Simulation summary

Crystal; Functional; m*_DOS,e [m_e]; m*_DOS,h [m_e]; Minimum energy separation to the next conduction band for states near the CBM [eV]; Lightest principal electron mass [m_e]; Maximum directional electron effective mass [m_e]; Absolute CBM offset between spin channels [eV]
α-sodium metathioantimonite; r²SCAN+rVV10; 1.47; 0.37; 0.00; 0.20; 4.50; 0.00